First-principles data

Within hybrid DFT (HSE06), the (Si$_{\mathrm{Al}}$–N$_{\mathrm{O}}$) defect complex in theta-Al$_{2}$O$_{3}$ (charge +1, spin 1/2, on the Al site with 4 O at a mean 1.77 Å and the O site with 3 Al at a mean 1.79 Å, about C1 symmetry, nucleus: O with 3 Al at 1.77 to 1.88 Å, 2.58 Å from the atom with the most spin) is found to have a smallest-magnitude principal value of the ¹⁷O hyperfine tensor of -10.7 MHz, a ¹⁷O HFC principal value A$_{ii}$ (second largest in magnitude) of -10.8 MHz, a ¹⁷O A-tensor eigenvalue of largest magnitude of -45.3 MHz and a core contribution to the ¹⁷O Fermi contact term of 9.23 MHz.